Calculated properties

crystal; symmetry; system; theory; remark; result
B2 Ga1 O6 Sc1; R-3; -; AFQMC on the volume (with the RPA's size correction); -; "B_0 (AFQMC) 182.5 GPa; V_0 (AFQMC) 9.27 A^3/atom; AFQMC volume correction -0.1 %"
Sr3SiO; Pnma; -; DFT (r2SCAN); -; total magnetic moment per atom 0.00 μB/atom
Be3 Co1; I4/mmm; -; DFT (r2SCAN); -; "modulus of rigidity (G) 108 GPa; elastic modulus (E) 266 GPa"
C1 F1 Pa1; R-3m; -; the RPA on the bulk modulus (on r²SCAN's orbitals); -; bulk modulus in the random-phase approximation 161 GPa
(114) In3 Nb1 Rh4 surface; I4/mmm; -; DFT (r2SCAN); -; γ_surf 1.40 J m-2
Hf2AlSi; Amm2; -; DFT (r2SCAN); -; "modulus of rigidity (G) 80 GPa; elastic modulus (E) 202 GPa"
C15 HfZn2; -; -; the RPA on formation and cohesion (on r²SCAN's orbitals); -; "cohesive energy in the random-phase approximation 3.02 eV per atom; energy of formation from the elements within the RPA -0.17 eV per atom"
Ag3Cu3P2S8; P1; -; derived from r²SCAN and from the RPA on the volume (on r²SCAN's orbitals); -; relative contraction on going to the RPA -0.4 %
Ca3 O7 V2; Cmc2_1; -; hybrid DFT (HSE06); the magnetic order is undecided; total magnetic moment per atom 0.17 μB/atom
F1 In1 Li2 O2; Pmmn; -; DFT (r2SCAN); -; total magnetic moment per atom 0.00 μB/atom
Cu1 Fe8 Zr3; R3m; -; DFT (r2SCAN); -; "magnetization μ_0M (r2SCAN) 1.06 T; magnetic anisotropy field μ₀H_K calculated self-consistently with r²SCAN -0.347 T; upper bound on (BH)_max from self-consistent r2SCAN 0 kJ/m³; self-consistent r2SCAN magnetic hardness parameter 0.00"
B1 Ge3 Hf5; P6_3/mcm; -; DFT (r2SCAN); -; computed E_gap 0.00 eV
Na1 P1 Sr1; P-62m; -; hybrid DFT (HSE06); -; computed E_gap 2.00 eV
Ba2 Ir1 Sr1; Immm; -; DFT (r2SCAN); -; total magnetic moment per atom 0.00 μB/atom
S3 Y2; R-3c; -; DFT (r2SCAN); -; bulk modulus 76 GPa
Ga3 N4 Ti1; Pm-3m; -; DFT (r2SCAN); -; "modulus of rigidity (G) 124.9 GPa; elastic modulus (E) 318 GPa"
Ga3 K1; I-4m2; start: r²SCAN; GW (G0W0@r²SCAN); -; computed E_gap 0.62 eV
Ge3 In4 O12; P-1; -; hybrid DFT (HSE06); -; computed E_gap 2.71 eV
Al2 Cu2 S3 Te1; C2; -; the RPA on the bulk modulus (on r²SCAN's orbitals); -; bulk modulus in the random-phase approximation 77.4 GPa
Ge1 Nb2 Ni3; P6_3/mmc; -; DFT (r2SCAN); -; average volume per atom 13.3 A^3/atom
half-Heusler HfIrBi; F-43m; pair: Bi Hf; a learned potential; -; "lowest energy to swap two atoms with a machine-learned force field (MLFF-optimized cells, not reoptimized by DFT) 2.72 eV; energy above the parent crystal of the most favorable other chemical ordering, from a machine-learning interatomic potential in cells optimized by it and not by DFT (smallest cells, or any if clearly below the parent) 143 meV/atom"
BaSi4O9; P-6c2; -; hybrid DFT (HSE06); -; computed E_g^dir 6.40 eV
Ag2 Ge1 Te4 Tl2; P2/c; -; hybrid DFT (HSE06); -; computed E_gap 0.00 eV
Li2NiP2O7; P21; -; r²SCAN+U; -; average volume per atom 11.2 A^3/atom
Pb1 Pr2 Se8 Si2; Cc; -; DFT (r2SCAN); -; "modulus of rigidity (G) 14 GPa; elastic modulus (E) 38 GPa"
2Ha-TaSe2; -; -; rev-vdW-DF2; -; formation enthalpy -0.81 eV per atom
P1 Sb1 Sn1 Zn1; Cc; -; r²SCAN+rVV10; -; "crystal density 5.31 g/cm3; decomposition energy ΔE_d (compound minus competing phases) 24 meV/atom; atomisation energy per atom 3.02 eV per atom"
Sb1 Ti1; P6_3/mmc; -; DFT (r2SCAN); -; average volume per atom 21.8 A^3/atom
Zr5S2; C2/c; (11-1) surface; DFT (r2SCAN); -; γ_surf 1.50 J m-2
rutile GeO2; P4_2/mnm; -; G0W0@r²SCAN; -; offset of the lowest direct bandgap above the fundamental bandgap in one-shot GW before excitonic corrections 0.00 eV
Pb1 Ru4 Sc5; R-3m; -; DFT (r2SCAN); -; formation enthalpy -0.56 eV per atom
damiaoite (PtIn2); -; -; the RPA on formation and cohesion (on r²SCAN's orbitals); -; cohesive energy in the random-phase approximation 4.05 eV per atom